DFT results

atomic O on MeCp/Ir(211) (1.6 MeCp per nm²), 1.82 nm² surface supercell by RPBE//rev-vdW-DF2 (remark: the same calculation in rev-vdW-DF2 missed its lab check on clean surfaces) -> formation energy referenced to gas-phase H2O and H2 0.08 eV